RPBE//rev-vdW-DF2 gives cyclo[CH(SiH)CHCHCHCH]* dissociating to (Cp)* + SiH* on the molybdenum/silicon-terminated tetragonal MoSi2(110) surface a reaction barrier measured from the adsorbed reactant of 0.57 eV.
optB88-vdW//rev-vdW-DF2 gives CC(O)O* dissociation into CO2* and C* on Ru(10-15) with 14.8 preadsorbed O atoms per nm² (1.35 nm² cell) (remark: the same calculation in rev-vdW-DF2 missed its lab check on clean surfaces' barriers; the layer rearranges into a higher form than its reference, and a lower one may exist; the search may have missed a lower arrangement of the layer) a reaction barrier measured from the adsorbed reactant of 0.57 eV.